DFT results

amorphous HfO2 with 6.7 F per nm², S atom (bonded to 2 H, and to Hf of the surface) of intact adsorbed H2S, coverage 0.84 per nm² by PBEsol ΔSCF on r²SCAN+rVV10 geometries (remark: not checked against measurements; one small patch, and a learned potential made the glass; the surface is metastable, as it has a lower form) → core-level S 2p3/2 binding-energy shift (relative to S bonded to 2 H in gaseous H2S) 0.16 eV